Computed values

r2SCAN run on Al substituting for Sc at the Σ5 (210)[001] symmetric tilt grain boundary in L1_2-Al3Sc, 1.12 nm² per antisite atom (remark: not checked against measurements; the antisite atom relaxes over 1 Å off that site) finished: segregation energy at the most stable site, relative to a substitutional site in bulk Al3Sc (negative = favorable segregation) = -0.44 eV